Simulation summary

In0.5625Al0.4375As0.0625P0.9375/In0.125Al0.875As0.3125P0.6875 heterojunction, (001) orientation, at the in-plane lattice constant of GaAs by HSE06 with spin–orbit coupling → electron barrier from the first layer into the second -0.293 eV, hole barrier from the first layer into the second 0.066 eV, computed first layer's gap 2.186 eV, computed second layer's gap 1.959 eV
ScIn3 on GaP(110) by r²SCAN → interface energy 0.48 J/m²